First-principles data

ZnAl₂GeN₄ (space group #111) by r²SCAN => D_calc 4.76 g/cc, formation energy with respect to competing phases 37 meV atom⁻¹, atomization energy per atom 4.91 eV/atom
NaCaSnON (space group #160) by r2SCAN+rVV10 => D_calc 4.37 g/cc, formation energy with respect to competing phases 59 meV atom⁻¹, atomization energy per atom 4.28 eV/atom